Computed values

Q: What does optB88-vdW//r2SCAN+rVV10 give for the reaction [C6H6N]* + MoO2Cl2 → Cl* + [C6H6N]MoO2Cl at a full inhibitor layer of aniline (bound by aniline + OH* → C6H6N* + H2O; 4.2 per nm²) on a-HfO2 (6.7 OH/nm²) (cell footprint 1.19 nm²) (remark: not checked against measurements; an unconfirmed saddle; one patch of a glass that a learned potential made)?
A: The transition-state energy (relative to the separated reactants) is 0.25 eV and the activation barrier (from the adsorbed state) is 0.83 eV.

Task: estimate the HSE06-D3(BJ)//r2SCAN+rVV10 result for the reaction Ru(C6H6)(chd) → Ru(C6H6)* + chd (Ru(C6H6)(chd) = (benzene)(1,3-cyclohexadiene)ruthenium) at a full inhibitor layer of (dimethylamino)trimethylsilane (bound by SiMe3(NMe2) + H* → SiC3H9* + C2H7N; 2.8 per nm²) on amorphous SiO2 with 4.1 OH per nm² (1.45 nm² cell) (remark: not checked against measurements; a higher saddle may lie on the way; from a constrained structure, not a true saddle; one patch of a glass that a learned potential made; the constraint may raise the top; the slab has a lower form; the true top may be higher).
Answer: transition-state energy (relative to the separated reactants) 4.07 eV, activation barrier (from the adsorbed state) 4.75 eV and shift of the transition-state energy by the inhibitor (inhibited less uninhibited surface, each at its best site) 3.35 eV

Q: What does rev-vdW-DF2//r2SCAN+rVV10 give for the reaction Ti(NMe2)4 → C8H23N4Ti* + H* (by C-H scission; Ti(NMe2)4 = tetrakis(dimethylamido)titanium) at a full inhibitor layer of bis(dimethylamino)dimethylsilane (bound by SiMe2(NMe2)2 → SiC6H17N2* + ½ H2; 1.9 per nm²) on clean ruthenium (0001) surface (cell footprint 1.57 nm²) (remark: not checked against measurements; the inhibitors move aside, over an unknown barrier)?
A: The transition-state energy (relative to the separated reactants) is 0.85 eV, the activation barrier (from the adsorbed state) is 1.39 eV, the shift of the transition-state energy by the inhibitor (inhibited less uninhibited surface, each at its best site) is 3.50 eV and the reaction energy (from the separated reactants to the adsorbed products) is 0.45 eV.

Q: What does ωB97M-V//r2SCAN+rVV10 give for the reaction N-H* + Ru(tmm)(CO)3 → N-Ru(CO)3(tmm·H)* (Ru(tmm)(CO)3 = tricarbonyl(trimethylenemethane)ruthenium) at a full inhibitor layer of acetylacetone (enol) (bound by Hacac + NH2* → C5H7O2* + NH3; 3.4 per nm²) on amorphous Si3N4 with 4.3 NH2 and 4.3 NH per nm² (1.16 nm² cell) (remark: not checked against measurements; from a constrained structure, not a true saddle; its edge-sharing tetrahedra may be unusually reactive; one patch of a glass that a learned potential made; the slab has a lower form)?
A: The transition-state energy (relative to the separated reactants) is 3.44 eV, the activation barrier (from the adsorbed state) is 3.98 eV and the shift of the transition-state energy by the inhibitor (inhibited less uninhibited surface, each at its best site) is 2.89 eV.

Task: estimate the rev-vdW-DF2 on r2SCAN+rVV10 geometries result for the reaction Si-O + NH3 → Si-NH2 + H-O of one molecule with one Si-O bond in amorphous SiO2 network averaging 1/6 OH group per Si atom (model stoichiometry Si36O75H6) (for one 1.64 Å Si–O bond chosen for its low-energy transition state, attacked Si coordinated by 4 O, leaving O by 2 Si, Si–O–Si angle 120°) (remark: barely checked against measurements; the glass is a bond-switching model; probably about 0.2 eV too low, to judge by coupled cluster on molecules).
Answer: transition-state energy (relative to the free gas and the empty glass) 0.37 eV and activation barrier (from the molecule's lowest state beside the bond) 0.92 eV

Q: What does r2SCAN on r2SCAN+rVV10 geometries give for the reaction Si-CH3 + HBr → Si-Br + CH4 of one molecule with one Si-CH3 bond in organosilicate glass (SiCOH) with CH3/Si = 2/3 (Si27C18O45H54 model) (for one 1.85 Å Si–C bond selected for low product energy, attacked Si coordinated by 3 O and 1 C, leaving C by 3 H and 1 Si, at 111°, 111° and 111° to the breaking bond) (remark: barely checked against measurements; the glass is a bond-switching model; probably about 0.2 eV too low, to judge by coupled cluster on molecules)?
A: The transition-state energy (relative to the free gas and the empty glass) is 1.78 eV and the activation barrier (from the molecule's lowest state beside the bond) is 1.61 eV.

Q: What does r2SCAN+rVV10 give for the reaction [C5H7O2]* + MoF6 → F* + [C5H7O2]MoF5* at a full inhibitor layer of acetylacetone (enol) (bound by Hacac → C5H7O2* + ½ H2; 2.7 per nm²) on clean tungsten (110) surface (cell footprint 1.48 nm²) (remark: not checked against measurements; from a constrained structure, not a true saddle; its electronic state is in doubt)?
A: The transition-state energy (relative to the separated reactants) is -0.52 eV.

Q: What does r2SCAN+rVV10 give for the reaction Mo(cht)(CO)3 → Mo(cht)(CO)2* + CO (Mo(cht)(CO)3 = tricarbonyl(cycloheptatriene)molybdenum) at a full inhibitor layer of ethanol (bound by EtOH + OH* → C2H5O* + H2O; 5.4 per nm²), less one molecule per cell, on a-Al2O3 (7.2 OH/nm²) (cell footprint 1.11 nm²) (remark: not checked against measurements; from a constrained structure, not a true saddle; one patch of a glass that a learned potential made; the slab has a lower form)?
A: The transition-state energy (relative to the separated reactants) is 2.35 eV, the activation barrier (from the adsorbed state) is 3.30 eV and the shift of the transition-state energy by the inhibitor (inhibited less uninhibited surface, each at its best site) is 2.15 eV.

Q: What does r2SCAN+rVV10 give for the reaction O-H* + Ti(NMe2)4 → O-Ti(NMe2)3* + HNMe2 (Ti(NMe2)4 = tetrakis(dimethylamido)titanium) at a full inhibitor layer of aniline (bound by aniline + OH* → C6H6N* + H2O; 2.7 per nm²), less one molecule per cell, on a-TiO2 (4.1 OH/nm²) (cell footprint 1.46 nm²) (remark: not checked against measurements; one patch of a glass that a learned potential made)?
A: The transition-state energy (relative to the separated reactants) is -0.85 eV, the activation barrier (from the adsorbed state) is 0.70 eV, the reaction energy (from the separated reactants to the adsorbed products) is -2.60 eV and the reaction energy (from the separated reactants to the separated products) is -2.14 eV.

Task: estimate the PBE0-D3(BJ) on r2SCAN+rVV10 geometries result for the reaction Si-CH3 + H2S → Si-SH + CH4 of one molecule with one Si-CH3 bond in hydrogenated amorphous silicon carbonitride (SiCN:H) with 39% H (modelled as Si36N22C28H54) (at one 1.85 Å bond picked as typical, with the attacked Si bonded to 1 H, 2 N and 1 C, and the leaving C to 3 H and 1 Si at angles of 110°, 111° and 111° to the bond) (remark: barely checked against measurements; the glass is a bond-switching model; probably about 0.2 eV too low, to judge by coupled cluster on molecules).
Answer: transition-state energy (relative to the free gas and the empty glass) 2.02 eV and activation barrier (from the molecule's lowest state beside the bond) 2.52 eV

Task: estimate the RPBE//r2SCAN+rVV10 result for the reaction C6H6N* + H2 → aniline + H* at a full inhibitor layer of aniline (bound by aniline → C6H6N* + ½ H2; 5.4 per nm²) on clean copper (111) surface (cell footprint 1.48 nm²) (remark: r2SCAN+rVV10 missed its lab check on layers' densities and losses; a higher saddle may lie on the way).
Answer: transition-state energy (relative to the separated reactants) 0.88 eV and largest barrier from a minimum on the path itself 0.17 eV

Task: estimate the rev-vdW-DF2//r2SCAN+rVV10 result for the reaction Mo(NMe2)4 → Mo(NMe2)3* + NMe2* (Mo(NMe2)4 = tetrakis(dimethylamido)molybdenum) at a full inhibitor layer of (dimethylamino)trimethylsilane (bound by SiMe3(NMe2) → SiC5H14N* + ½ H2; 2.0 per nm²) on clean molybdenum (110) surface (cell footprint 1.54 nm²) (remark: not checked against measurements; a structure isn't fully relaxed; the inhibitors move aside, over an unknown barrier; the top may be a constrained point on the way into the layer).
Answer: transition-state energy (relative to the separated reactants) 2.88 eV and shift of the transition-state energy by the inhibitor (inhibited less uninhibited surface, each at its best site) 6.72 eV